DFT results

crystal  space group  system  theory  remark  ΔHf [eV atom⁻¹]  experiment
Bi2SnInAu2  R3m, No. 160  -  PBEsol  -  -0.09  -
TiMo  Cmme  -  PET-OMat-S (machine-learned potential)  -  -0.02  -
Ge7Si3  R3m  -  PBE  -  0.02  -
ordered AlAs0.75P0.25  P-43m, No. 215  -  MACE-MPA-0+D3(BJ) (machine-learned potential)  -  -0.46  -
LaYNb2O8  C2  -  PBEsol  -  -3.27  -
Cd4ZnTe5  Imm2  -  PET-OMat-S (machine-learned potential)  -  -0.46  -
Ga3In2AlSb6  C222, No. 21  -  r2SCAN  doubtful: it includes the strain energy of another functional's geometry  0.05  -
ordered ZrSe1.5S0.5  Cm, No. 8  -  PBE+D3(BJ)  -  -1.44  -
TiOBr  Pmmn, No. 59  -  r2SCAN+rVV10  -  -2.50  -
Y2LuLaO6  P3m1, No. 156  -  SevenNet-0 (machine-learned potential)  -  -3.51  -
ordered WTe0.75S1.25  -  two-dimensional structure  PBEsol  -  -0.52  -
ordered Zr0.5Ti0.5O2  Pmma, No. 51  -  PBEsol  -  -3.28  ZrTiO4 (Pbcn): formation enthalpy = -2024.1 kJ/mol, or -3.4964 eV/atom (298 K)